Simulation summary

crystal  functional  Ge-H internuclear distance to the outgoing ligand in the undissociated reactant [Å]  total WMBO to the leaving ligand  relaxed force constant (1/compliance constant) of the scissile bond [N/m]  q_Bader(LG), reactant (LG = leaving group) [e]  De (frozen fragment geometries) [kJ mol⁻¹]
the gas-phase reaction GeH2I2 → GeHI2 + H  PBE0-D3(BJ)  1.522  0.92  275  -0.29  323
the gas-phase reaction GeH3(OH) → GeH2(OH) + H  PBE0-D3(BJ)  1.532  0.93  265  -0.35  352
gas-phase reaction GeH2Et2 → GeHEt2 + H  PBE0-D3(BJ)  1.537  0.95  258  -0.37  360